| Crystal | Space group | Case | Theory | Remark | Result |
|---|---|---|---|---|---|
| Li3InCo2O6 | C2/m | - | PBE+U | - | hole conductivity effective mass (directional harmonic mean) 1.726 m_e; maximum zone-centre phonon frequency ω_max of the modelled cell 563.8 cm⁻¹; energy relative to the composition-weighted average of LiCoO₂ and LiInO₂ in their R3̄m forms 50.47 meV per atom |
| Al5P2As3 | R3m | - | PBEsol | - | hole conductivity effective mass (directional harmonic mean) 0.310 m_e; VRH shear modulus G 41.82 GPa; polycrystalline Young's modulus (Hill) 106.4 GPa; elastic modulus C11 141.9 GPa; elastic modulus C12 50.23 GPa |
| MgHgSe2 | P-4m2 | - | PBEsol | - | hole conductivity effective mass (directional harmonic mean) 0.176 m_e; maximum zone-centre phonon frequency ω_max of the modelled cell 278.0 cm⁻¹ |
| SnGeS2 | Pmc21 | sheet, 3 layers | LDA | - | hole conductivity effective mass (directional harmonic mean) 0.401 m_e |
| PbZnS₂ | #160 | - | GLLB-SC | - | hole conductivity effective mass (directional harmonic mean) 0.749 m_e |
| Cd₆Hg₂SeSTe₆ | #160 | - | PBEsol+D3(BJ) | doubtful: the gap is so narrow that the bands may be inverted | hole conductivity effective mass (directional harmonic mean) 0.073 m_e |
| Cs₅Rb₆NaO₁₂ | #25 | - | r²SCAN | - | hole conductivity effective mass (directional harmonic mean) 4.111 m_e |
| Mg₃ZnGe₂O₈ | #164 | - | mBJ | doubtful | hole conductivity effective mass (directional harmonic mean) 1.950 m_e |
| InGa₂Al₃P₆ | #8 | - | PBE+D4 | - | hole conductivity effective mass (directional harmonic mean) 0.351 m_e |
| Y₂ScGaN₄ | #12 | - | PBEsol | - | hole conductivity effective mass (directional harmonic mean) 0.481 m_e |
| TiGe₂SiO₈ | #59 | - | SCAN | - | hole conductivity effective mass (directional harmonic mean) 1.460 m_e |
| SnGeSSe | R3m | - | r²SCAN | doubtful | hole conductivity effective mass (directional harmonic mean) 0.330 m_e |
| LaScNb₂O₈ | #82 | - | r²SCAN | - | hole conductivity effective mass (directional harmonic mean) 1.741 m_e |
| Ba₃CaZn₂N₄ | #38 | - | LDA | - | hole conductivity effective mass (directional harmonic mean) 0.660 m_e |
| AlGaB₂N₄ | #38 | - | PBE | - | hole conductivity effective mass (directional harmonic mean) 0.615 m_e; energy relative to the composition-weighted average of AlB₃N₄ and AlGa₃N₄ in their Amm2 forms 150.6 meV per atom |
| Be₃ZnS₂Se₂ | #160 | - | PBE+U | - | hole conductivity effective mass (directional harmonic mean) 0.450 m_e |
| Al4TeSSe2 | P3m1 | - | LDA | - | hole conductivity effective mass (directional harmonic mean) 0.307 m_e; VRH shear modulus G 18.56 GPa; polycrystalline Young's modulus (Hill) 46.52 GPa; maximum zone-centre phonon frequency ω_max of the modelled cell 461.0 cm⁻¹; energy relative to the composition-weighted average of Al₂TeSe and Al₂SSe in their P6̄m2 forms 23.29 meV per atom |
| InGaBN3 | P63/m | - | LDA | - | hole conductivity effective mass (directional harmonic mean) 1.367 m_e |
| alpha-GeSe | - | two-dimensional structure, 1L | LDA | doubtful | hole conductivity effective mass (directional harmonic mean) 0.205 m_e |
| Sc₃In₂N₅ | #12 | - | LDA | doubtful | hole conductivity effective mass (directional harmonic mean) 0.764 m_e |
| NaBiZrTiO₆ | #8 | - | PBEsol+U | doubtful | hole conductivity effective mass (directional harmonic mean) 1.742 m_e |
| Ca₈Bi₃SbO₂ | #38 | - | PBE | - | hole conductivity effective mass (directional harmonic mean) 0.201 m_e; energy relative to the composition-weighted average of Ca₄Sb₂O and Ca₄Bi₂O in their I4/mmm forms -0.019 meV per atom |
| GaB₃N₃As | #8 | - | LDA | doubtful | hole conductivity effective mass (directional harmonic mean) 0.391 m_e |
| MgGeTiSnO6 | R3 | - | PBEsol+U | - | hole conductivity effective mass (directional harmonic mean) 1.734 m_e; energy relative to the composition-weighted average of MgGeSn₂O₆ and MgGeTi₂O₆ in their R3 forms 9.110 meV per atom |
| SnGeSi₂O₈ | #1 | - | PBE | doubtful | hole conductivity effective mass (directional harmonic mean) 3.581 m_e |
| W₄S₃O₅ | #8 | - | optB88-vdW | - | hole conductivity effective mass (directional harmonic mean) 0.609 m_e |
| K₃NaTa₂Nb₂O₁₂ | #115 | - | LAK | doubtful | hole conductivity effective mass (directional harmonic mean) 1.588 m_e |
| Sn₄Ge₂HfSiO₁₆ | #69 | - | PBE | - | hole conductivity effective mass (directional harmonic mean) 1.941 m_e; energy relative to the composition-weighted average of Sn₂GeSiO₈ and Sn₂GeHfO₈ in their Pmmm forms -25.24 meV per atom |
| Hf₂ZrS₆ | #148 | two-dimensional structure, 1L | PBE+D3(BJ) | - | hole conductivity effective mass (directional harmonic mean) 0.255 m_e |
| Zn2PI | R3m | sheet, 4 layers | rev-vdW-DF2 | - | hole conductivity effective mass (directional harmonic mean) 0.172 m_e |
| GaAlSbAs | #24 | - | PBEsol | - | hole conductivity effective mass (directional harmonic mean) 0.121 m_e; VRH shear modulus G 34.70 GPa; polycrystalline Young's modulus (Hill) 87.53 GPa; maximum zone-centre phonon frequency ω_max of the modelled cell 350.5 cm⁻¹; energy relative to the composition-weighted average of GaAlSb₂ and GaAlAs₂ in their P4̄m2 forms 14.49 meV per atom |
| NaLiTaNbO₆ | #146 | - | r²SCAN | - | hole conductivity effective mass (directional harmonic mean) 2.342 m_e; energy relative to the composition-weighted average of NaLiTa₂O₆ and NaLiNb₂O₆ in their R3 forms 2.344 meV per atom |